Simulation summary

Task: estimate the r2SCAN meta-GGA result for the (100) surface of MoRu in C2 (7.0 Å film).
Answer: mean NN distance 2.514 Å, distance between the top and bottom atomic planes of the slab 5.642 Å and minimum interatomic distance 2.486 Å

Q: What does HSE06 hybrid DFT give for neutral antisite Cu on the Pd sublattice in Pd4Cu5 in Immm, No. 71 (Cu-rich case, periodic cell with 27 atoms) (remark: doubtful: it includes the strain energy of another functional's geometry)?
A: The formation energy E_f is -0.27 eV.